DFT results

Formula  Case  Theory  Remark  ¹⁷O NMR quadrupolar coupling parameter C_Q [MHz]  Electric field gradient asymmetry parameter
amorphous InGaZnO4 of low density (5.53 g/cm³)  O atom (bonded to 2 In, 1 Ga and 1 Zn; 2.38 Å from the defect) at an O vacancy (charge +2; the missing O was bonded to 2 In and 1 Ga; nearest metals In at 2.1 Å, In at 2.5 Å, Ga at 2.6 Å, Ga at 3.2 Å and Zn at 3.6 Å)  r2SCAN meta-GGA  such values missed their lab check; a learned potential made the glass; includes a lasting rearrangement of the glass  -0.78  0.57